Simulation summary

| formula | space group | theory | remark | result |
|---|---|---|---|---|
| ScNb2Si | P4/mmm | HSE06 hybrid DFT | without LO-TO splitting | ω_max(Γ) 344 1/cm |
| SrBiBS4 | C2/m | r2SCAN meta-GGA | - | ⟨ε_∞⟩ 6.134; n_∞ (orientational average) 2.477 |